First-principles data

trigonal ordered In<sub>1.5</sub>Al<sub>1.5</sub>N<sub>2</sub>P (space group No. 156), neutral In antisite on the Al site (next to 3 N and 1 P), 36-atom supercell, referenced to the pure elements; rSCAN (remark: doubtful: it includes the strain energy of another functional's geometry); formation enthalpy: 0.8 eV